VMoC2 in P3m1, 2 + 2 superlattice / rSCAN / electronic DOS in a window of about ±0.4 eV centered on the Fermi energy 0.601 states/eV per atom
AgInSe2 in R-3m / AM05 (remark: doubtful: the average over energy may be far from the value at the Fermi level itself, and can even change the other way) / electronic DOS in a window of about ±0.4 eV centered on the Fermi energy 0.354 states/eV per atom
Y6Ru4ZnCd in P4/mmm, 2 + 2 superlattice / GGA-PBEsol / ΔHf -0.33 eV per atom
SrRhNiSb2 in P4/nmm / r²SCAN / volume 21.2 Å3/atom
Gd2VAsO8 in I-4m2, 1 + 1 superlattice / PBEsol+U (remark: doubtful) / direction-averaged hole mass mh (harmonic mean) 4.238 m₀
Sc2ZnS in Cmcm / GGA-PBEsol / calculated Eg 0.00 eV
La2Y2GePTe2 in Cmmm, 3 + 3 superlattice / r2SCAN+SOC / electronic DOS in a window of about ±0.4 eV centered on the Fermi energy 0.297 states/eV per atom
KNaYb2Se4 in P-6m2, 1 + 1 superlattice / r²SCAN (remark: doubtful: two programs disagree under PBEsol; 4f levels left out) / calculated Eg 2.38 eV
Mg3ZnSe2S2 in Cmm2, 1 + 1 superlattice / PET-MAD-S 1.6 (machine-learned potential) / ΔHf -1.40 eV per atom
HfZrFe7 in C2/m, 2 + 2 superlattice / r²SCAN / magnetization M 1.67 μB/atom
K2RuI6 in Fm-3m / r²SCAN / highest spin moment of any atom 1.357 μ_B
Sc2Ti2GaGe in P4mm, 1 + 1 superlattice / AM05 (remark: doubtful: the run may have ended in a false, metastable or unconverged electronic or spin state) / highest spin moment of any atom 0.004 μ_B
CoGe2 in I4/mcm / HSE / electronic DOS in a window of about ±0.4 eV centered on the Fermi energy 0.277 states/eV per atom
YScTi4Co2 in P-1, 2 + 2 superlattice / GGA-PBEsol / ΔHf -0.16 eV per atom
Ta4ReWMnCr in Pm, 2 + 2 superlattice / PET-OMat-S (machine-learned potential) / B0 240 GPa
inverse perovskite Sc3InC / r²SCAN / volume 18.8 Å3/atom